Within r²SCAN with HSE06 band edges, PdSi on a SiGe(001) substrate is found to have an electron barrier of 0.778 eV and a hole barrier of 0.256 eV.
Within r²SCAN, cubic Zr<sub>3</sub>TaC<sub>4</sub> in Pm-3m is found to have a density of 8.35 g/cm³, an energy above competing phases of 26 meV/atom, a cohesive energy of 7.87 eV/atom and a states at Fermi level of 0.20 per eV per atom.
R-3m Al4C3(0001) on P63mc GaN(0001)B, fit 3 was studied in r²SCAN+rVV10, where its work of separation equals 3.10 J/m², its shortest distance across equals 1.93 Å and its interface dipole equals -2.55 eV.
Within r²SCAN+rVV10 with HSE06 band edges, PdF<sub>4</sub>(100) with a Pd(111) overlayer (remark: this method failed a lab check: a barrier's change between two metals on one substrate) is found to have an electron barrier of 1.04 eV and a hole barrier of 1.92 eV.
Within r²SCAN+rVV10, the Ca<sub>2</sub>AsI(10-14)/Ge(100) interface is found to have a work of separation of 0.962 J/m², a shortest distance across of 2.56 Å and an interface dipole of -1.22 eV.
Within r²SCAN+rVV10, Cmce LaOS(110) on P63mc InN(10-10) is found to have a work of separation of 1.51 J/m², a shortest distance across of 2.20 Å and an interface dipole of -1.54 eV.
Within r²SCAN+rVV10, P-6m2 WC(10-10) on F-43m InAs(110) (remark: this method failed a lab check: work of separation) is found to have a work of separation of 1.64 J/m².
Within r²SCAN+rVV10 with HSE06 band edges, RuAl(110)/CaO(001) is found to have an electron barrier of 2.26 eV.
Within r²SCAN+rVV10, the YZn(110)/ScSb(100) interface is found to have a work of separation of 1.59 J/m², a shortest distance across of 2.76 Å and a contact potential of -0.580 eV.
Fm-3m Mg2Si(110) on F-43m BP(110) was studied in r²SCAN+rVV10 with HSE06 band edges, where its valence offset (film less substrate) equals 0.511 eV and its conduction offset (film less substrate) equals -0.901 eV.
Within r²SCAN+rVV10, the WN(0001)/Zr<sub>3</sub>GeO<sub>8</sub>(101) interface (remark: this method failed a lab check: work of separation) is found to have a work of separation of 2.53 J/m².
Pm-3m SrTiO3(110) on P-4m2 Si3Ge(112) [diamond structure (110)] was studied in r²SCAN+rVV10 with HSE06 band edges, where its valence offset (film less substrate) equals -3.23 eV and its conduction offset (film less substrate) equals -0.717 eV.